{"formula": "AlMgSbTe", "sg": "No. 33", "case": "temperature: 300", "xc": "Boltzmann equation in PET-MAD, on a structure that the potential relaxed and DFT didn't", "relative coherence contribution to the lattice thermal conductivity at 300 K (BTE, machine-learned potential) [%]": 0.61, "fraction of the scattering of heat-carrying phonons arising from four-phonon (4ph) processes at 300 K in a Boltzmann transport calculation with a machine learning interatomic potential (MLIP) [%]": 11.5, "phonon MFP at 50% of cumulative κ_L at 300 K from the Boltzmann transport equation with an MLIP [nm]": 184.3, "phonon thermal conductivity along a at 300 K from the BTE with MLIP force constants [W/(m·K)]": 9.32, "κ_lat along the b axis at 300 K from the phonon Boltzmann equation with a machine-learned potential [W/(m·K)]": 10.05, "κ_ph ∥ c (300 K, BTE, ML potential) [W/(m·K)]": 12.23}
{"formula": "SnMgSb2", "sg": "No. 122", "case": "temperature: 900, bands: hse06, carriers: holes, doping: 19", "xc": "strained cells' levels (r2SCAN, without spin-orbit coupling)", "valence-band deformation potential [eV]": 1.8}
{"formula": "V2P2O7", "sg": "No. 14", "xc": "r2SCAN+U", "largest site-resolved magnetic moment [Bohr magnetons]": 2.27, "magnetization [T]": 0.00, "ferromagnetic stabilization energy relative to the lowest competing magnetic order [meV per magnetic atom]": -19}
{"formula": "L12 Au3Ag", "sg": "No. 221", "xc": "G0W0 from r2SCAN", "τ_e at 2 eV (G₀W₀) [fs]": 16.4, "G0W0 electron inelastic mean free path at 2 eV [nm]": 25.2, "G0W0 electron inelastic mean free path at 5 eV [nm]": 4.6, "G0W0 hole lifetime at 2 eV [fs]": 29.3, "G0W0 hole inelastic mean free path at 2 eV [nm]": 12.3}
{"formula": "Ni4CoO8", "sg": "R-3m", "xc": "r2SCAN+U", "bulk elastic modulus [GPa]": 127}
{"formula": "Sc4S3Cl2", "sg": "No. 166", "xc": "DFT (r2SCAN)", "bulk elastic modulus [GPa]": 34}
{"formula": "Mg7Sc3N2", "sg": "No. 166", "xc": "phonons alone in r2SCAN, at 300 K", "mean free path of conduction electrons at 300 K with the r2SCAN meta-GGA [nm]": 15.3}
{"formula": "Cu2YGdO4", "sg": "No. 164", "xc": "DFT (r2SCAN)", "modulus of elasticity in shear [GPa]": 34, "Young's modulus E [GPa]": 94}
{"formula": "Pt6Y2Ge", "sg": "No. 12", "xc": "DFT (r2SCAN)", "density [g/cm3]": 14.56, "energy relative to the most stable decomposition products [meV/atom]": 8, "atomisation energy per atom [eV per atom]": 6.17, "D(E_F) [per eV per atom]": 0.36}
{"formula": "NiCo2(AsO4)2", "sg": "Cmce", "xc": "r2SCAN+U", "bulk elastic modulus [GPa]": 143}
{"formula": "Ag4Hf3S8", "sg": "P213", "xc": "DFT (r2SCAN)", "magnetic moment per atom [μB/atom]": 0.00}
{"formula": "CaLaCu2O4", "sg": "I4/mmm", "xc": "DFT (r2SCAN)", "magnetic moment per atom [μB/atom]": 0.00}
{"formula": "MgZr(BO3)2", "sg": "R-3", "case": "(10-14) surface", "xc": "DFT (r2SCAN)", "γ_surf [J/m²]": 1.04}
{"formula": "CuRhMg4", "sg": "No. 97", "case": "spin-orbit: if heavy", "xc": "DFT (r2SCAN)", "phonon-limited resistivity at 300 K along the most conductive direction (r2SCAN, with any spin-orbit correction) [μΩ-cm]": 13.65, "r2SCAN electrical resistivity anisotropy ratio (max/min, including any SOC correction)": 1.50, "Ziman resistivity ρ_e-ph at T = 77 K (r²SCAN plus SOC correction, if any) [μΩ-cm]": 2.37, "temperature coefficient of the phonon-limited resistivity at 300 K (r2SCAN, with any spin-orbit correction) [% per K]": 0.366, "Drude transport lifetime τ_tr at T = 300 K [fs]": 31.2, "intraband plasma energy at the r2SCAN level [eV]": 3.19}
{"formula": "Au5Sc6(001)", "sg": "No. 71", "xc": "DFT (r2SCAN)", "γ_surf [J/m²]": 1.18}
{"formula": "chalcopyrite GaCuS2", "case": "carriers: both", "xc": "PBEsol, with HSE06's band energies", "percentage of n-type resistivity due to acoustic-phonon scattering, rounded to the nearest 5% [%]": 0.00, "HSE06 electron DOS effective mass [m₀]": 0.20, "full-matrix-element hole mobility along the axis where it is largest [cm²/Vs]": 140, "basal-plane hole mobility (tetragonal, trigonal or hexagonal crystal) [cm²/Vs]": 84, "c-axis hole mobility (tetragonal, trigonal or hexagonal crystal) [cm²/Vs]": 140, "hole mobility weighted by the density-of-states effective mass to the power 3/2 [cm²/Vs]": 79}
{"formula": "Ho3N2", "sg": "No. 164", "xc": "phonons alone in r2SCAN, at 300 K", "mean free path of conduction electrons at 300 K with the r2SCAN meta-GGA [nm]": 9.4}
{"formula": "Mn2HfO6", "sg": "P-31m", "case": "temperature: 300", "xc": "r2SCAN+U", "Γ_4ph/Γ_total of heat-carrying phonons at 300 K (r2SCAN+U, BTE) [%]": 4.0, "phonon mean free path at 50% cumulative lattice thermal conductivity at 300 K (BTE, r2SCAN+U) [nm]": 107.9}
{"formula": "VGaO4", "sg": "No. 12", "xc": "HSE06, on the structure from r2SCAN+U, of the electrons alone, at long wavelengths", "n_HSE06": 2.156, "optical birefringence from the HSE06 hybrid functional": 0.275}
{"formula": "WCu4O5", "sg": "No. 82", "xc": "r2SCAN+U", "enthalpy of formation [eV per atom]": -1.11}
{"formula": "BS", "sg": "No. 194", "xc": "HSE06+D3", "enthalpy of formation [eV per atom]": -0.50}
{"formula": "SiB2C4SOClF27", "sg": "No. 1", "xc": "r2SCAN+D4", "density [g/cm3]": 2.17, "energy relative to the most stable decomposition products [meV/atom]": 11}
{"formula": "Ga2Zn2Te3(103)", "sg": "No. 141", "xc": "r2SCAN+rVV10", "ionisation energy [eV]": 4.25}
{"formula": "Mo8O15N", "sg": "No. 1", "xc": "r2SCAN, for the best-conducting or the mean polarisation", "remark": "above a zero of ε1 at 2.05 eV that is too damped to count", "ħω_p of the lowest plasmon (most conductive polarisation or polarisation average) [eV]": 11.36}
{"formula": "InAlF4", "sg": "Pmc21", "xc": "DFT (r2SCAN)", "V/N [A^3/atom]": 14.1}
{"formula": "TiZnCs2O4", "sg": "No. 4", "xc": "DFT (r2SCAN)", "theoretical band gap [eV]": 4.68}
{"formula": "VB4", "sg": "No. 58", "xc": "DFT (r2SCAN)", "bulk elastic modulus [GPa]": 233}
{"formula": "Zn2BaAs2", "sg": "No. 164", "case": "temperature: 600, bands: hse06, carriers: electrons, doping: 19", "xc": "AMSET without the carriers' screening of phonons (r2SCAN's bands fitted to HSE06's, with spin-orbit coupling)", "μ_n at 600 K from AMSET [cm²/Vs]": 106, "electron drift mobility along the second-best axis at T = 600 K from AMSET [cm²/Vs]": 158, "polar optical phonon (POP) fraction of intrinsic electron scattering at 600 K [%]": 91, "polar optical phonon scattering rate of electrons in the pure crystal at 600 K [per ps]": 73.2, "electron mobility at n = 10¹⁹ cm⁻³ and 600 K (AMSET) [cm²/Vs]": 80, "electrical conductivity at an electron concentration of 10¹⁹ cm⁻³ and 600 K (AMSET) [S/cm]": 128}
{"formula": "HfBiNd2O4", "sg": "No. 123", "xc": "r2SCAN, from the optical spectrum", "plasma frequency of the conduction electrons [eV]": 4.06}
{"formula": "Li2YScC2", "sg": "R3m", "xc": "DFT (r2SCAN)", "enthalpy of formation [eV per atom]": -0.29}
{"formula": "Zn2NdGe2(103)", "sg": "No. 139", "xc": "DFT (r2SCAN)", "WF [eV]": 3.91}
{"formula": "VFeO4-I", "xc": "PBEsol+DMFT at 600 K with no U on the anions", "photon energy at α = 5 × 10⁴ cm⁻¹ for an insulator in DMFT [eV]": 2.4, "optical absorption coefficient α at λ = 633 nm (DMFT) [per μm]": 0.0, "633 nm optical reflectivity within DMFT [%]": 17, "paramagnetic-phase gap from DMFT optics [eV]": 2.2, "DMFT solar absorptance of a 200 nm film [%]": 21, "experiment": "band gap 2.1 eV (phase I)"}